{"formula": "Ga2TeSe", "sg": "C2/m", "case": "sheet, 3 layers", "xc": "r2SCAN+D3(BJ)", "electron affinity [eV]": 4.0}
{"formula": "HfTaTe", "sg": "P4/nmm", "xc": "rVV10", "calculated energy gap [eV]": 0.0}
{"formula": "Y2Pd2Al", "sg": "P4/mbm", "case": "point defect V_{Pd} (q = 0), 30-atom supercell", "xc": "r2SCAN", "average outward displacement of the defect's nearest neighbors [Å]": -0.006, "displacement d_max of the most displaced host atom [Å]": 0.144}
{"formula": "tetragonal LaVO4", "case": "point defect Zn_{V}, 1-in-6 replacement", "xc": "r2SCAN", "substitution energy E_sub [eV]": 11.3}
{"formula": "Li4UO5(110) surface", "sg": "I4/m", "case": "9.5-Å-thick slab", "xc": "r2SCAN", "γ_surf [J/m2]": 0.6}
{"formula": "InGa3N2As2", "sg": "Pm", "xc": "r2SCAN", "density of states within about 0.4 eV of the Fermi energy [states/eV per atom]": 0.084}
{"formula": "Ta2Ge(101) surface", "sg": "I4/mcm", "case": "8.0-Å-thick slab", "xc": "HISS", "density of states within about 0.2 eV of the Fermi energy [states/eV per atom]": 0.559}
{"formula": "VRh3", "sg": "Pm-3m", "case": "Cu substituting for V, 1 in 8", "xc": "HSE06", "substitution energy E_sub [eV]": 2.1}
{"formula": "WIr2Co", "sg": "Amm2", "case": "point defect In_{Ir} (site 3 of 3), 1-in-16 replacement", "xc": "r2SCAN", "density of states within about 0.4 eV of the Fermi energy [states/eV per atom]": 0.508, "DOS spin polarization near EF [%]": 8.10, "largest local magnetic moment (spin contribution) [μB]": 1.477}
{"formula": "La2NiGaSi2(010) surface", "sg": "Imm2", "case": "4.2-Å-thick slab", "xc": "PBEsol", "calculated energy gap [eV]": 0.0}
{"formula": "La7Ir3", "sg": "P6_3mc", "xc": "r2SCAN+SOC", "density of states within about 0.4 eV of the Fermi energy [states/eV per atom]": 1.000}
{"formula": "Li2SrAsH", "sg": "Cmcm", "xc": "HISS", "calculated energy gap [eV]": 2.1}
{"formula": "CaPtGa2(001) surface", "sg": "Cmcm", "case": "10.4-Å-thick slab", "xc": "PBEsol", "γ_surf [J/m2]": 1.2}
{"formula": "Co8Ga", "sg": "I4/mmm", "xc": "r2SCAN", "softest optical mode frequency at q = 0 (negative if unstable) [1/cm]": 156.5}
{"formula": "WTi2VC4", "sg": "R3m", "xc": "SOGGA", "remark": "doubtful: it includes the strain energy of another functional's geometry", "formation energy [eV per atom]": -0.6}
{"formula": "Ti2RhSi2", "sg": "P4/mbm", "case": "(100) surface, 12.2 Å film", "xc": "vdW-DF3-opt1", "calculated energy gap [eV]": 0.0}
{"formula": "ZnCdS2", "sg": "Pm", "xc": "HSE06", "formation energy [eV per atom]": -0.8}
{"formula": "AgHg2AlTe4", "sg": "I-42m", "case": "point defect Ga_{Hg}, 1-in-8 replacement", "xc": "PBEsol", "remark": "doubtful", "substitution energy E_sub [eV]": 0.0}
{"formula": "Ta2S", "sg": "P4/nmm", "case": "sheet, 1 layer", "xc": "r2SCAN+SOC", "electron work function [eV]": 3.8}
{"formula": "VB3(001) surface", "sg": "C2/m", "case": "11.0-Å-thick slab", "xc": "PBEsol", "electron work function [eV]": 4.4}
{"formula": "Y2PTe", "sg": "R-3m", "xc": "PBEsol", "density of states within about 0.4 eV of the Fermi energy [states/eV per atom]": 0.349}
{"formula": "LaCu2AsP", "sg": "Cmcm", "xc": "PBEsol", "formation energy [eV per atom]": -0.7}
{"formula": "ordered In0.75Ga0.25Se", "sg": "R3m", "case": "point defect Zn_{In} (site 2 of 3), 1-in-12 replacement", "xc": "HSE06+D3(BJ)", "calculated largest eigenvalue gap in the neighborhood of the Fermi level [eV]": 0.798, "calculated occupied-unoccupied gap [eV]": 0.000}
{"formula": "La2NiTiO6", "sg": "P2_1/c", "xc": "HSE06", "net magnetic moment μ [μ_B/atom]": 0.2}